Within HSE06, HfCuCsTe₃ (space group P2₁/m, no. 11) is found to have a computed direct gap E_g^dir of 0.69 eV and a computed band gap with SOC of 0.51 eV.